First-principles data

Formula; Symmetry; System; Method; Result
wurtzite BN; -; +1% biaxial strain in the (10-10) plane; DFT-PBEsol; "strain energy per atom 3.546 meV per atom; average in-plane normal stress (+ tensile, − compressive) 9.974 GPa"
hexagonal diamond Si; P6_3/mmc, hexagonal; +0.5% uniaxial strain along [11-20]; MS2; "strain energy per atom 0.264 meV per atom; uniaxial normal stress (compression negative) 0.923 GPa"